Simulation summary

Sn2HfRuO6 (C2/m, #12) by PBE -> avg. NN distance at the Sn site (12 neighbors) 2.878 Å